- 6-layer stack of BN in Ab Bc Ab Bc Ab Bc stacking, atomic planes listed from the bottom, A/B/C for anions and a/b/c for cations: r2SCAN+rVV10 (remark: not checked against measurements) layer 6 contribution to the VBM (layers counted from the bottom) 0.00 %, CBM at M vs. vacuum (top surface) -1.068 eV, projected weight of the lowest-energy conduction band state on layer 1 from the bottom 2 %, projected weight of the lowest-energy conduction band state on layer 2 from the bottom 20 %, projected weight of the lowest-energy conduction band state on layer 3 from the bottom 24 %, projected weight of the lowest-energy conduction band state on layer 4 from the bottom 38 %
- AbA/BcB/CaC/AbA/BcB/CaC/AbA-stacked 7-layer WS₂, atomic planes listed from the bottom, A/B/C for anions and a/b/c for cations: rev-vdW-DF2 with spin-orbit coupling (remark: not checked against measurements) layer 6 contribution to the VBM (layers counted from the bottom) 44 %, layer 7 contribution to the VBM (layers counted from the bottom) 16 %, conduction band edge at a fraction 0.53 of the path from Γ to K with respect to the vacuum level above the slab -4.666 eV, projected weight of the lowest-energy conduction band state on layer 1 from the bottom 32 %, projected weight of the lowest-energy conduction band state on layer 2 from the bottom 38 %, projected weight of the lowest-energy conduction band state on layer 3 from the bottom 21 %
- 8-layer stack of H-MoTe2 in AbA BcB CaC AbA BcB CaC AbA BcB stacking, atomic planes listed from the bottom, A/B/C for anions and a/b/c for cations: HSE06 on r2SCAN+rVV10 geometries (remark: not checked against measurements) layer 6 contribution to the VBM (layers counted from the bottom) 0.00 %, layer 7 contribution to the VBM (layers counted from the bottom) 1 %, layer 8 contribution to the VBM (layers counted from the bottom) 99 %, conduction band edge at a fraction 0.60 of the path from Γ to K with respect to the vacuum level above the slab -4.088 eV, projected weight of the lowest-energy conduction band state on layer 1 from the bottom 27 %, projected weight of the lowest-energy conduction band state on layer 2 from the bottom 40 %
- a 6-layer stack of MoSe2 in AbA BcB CaC AbA BcB CaC stacking, sites lettered from the bottom, anions in capitals: HSE06 on r2SCAN+rVV10 geometries (remark: not checked against measurements) layer 6 contribution to the VBM (layers counted from the bottom) 16 %, conduction band edge at a fraction 0.56 of the path from Γ to K with respect to the vacuum level above the slab -4.075 eV, projected weight of the lowest-energy conduction band state on layer 1 from the bottom 23 %, projected weight of the lowest-energy conduction band state on layer 2 from the bottom 38 %, projected weight of the lowest-energy conduction band state on layer 3 from the bottom 26 %, projected weight of the lowest-energy conduction band state on layer 4 from the bottom 10 %
- a 6-layer stack of MoS2 in AbA BcB AbA BcB AbA BcB stacking, sites lettered from the bottom, anions in capitals: rev-vdW-DF2 with spin-orbit coupling (remark: not checked against measurements) layer 6 contribution to the VBM (layers counted from the bottom) 3 %, conduction band edge at a fraction 0.56 of the path from Γ to K with respect to the vacuum level above the slab -4.644 eV, projected weight of the lowest-energy conduction band state on layer 1 from the bottom 6 %, projected weight of the lowest-energy conduction band state on layer 2 from the bottom 15 %, projected weight of the lowest-energy conduction band state on layer 3 from the bottom 30 %, projected weight of the lowest-energy conduction band state on layer 4 from the bottom 23 %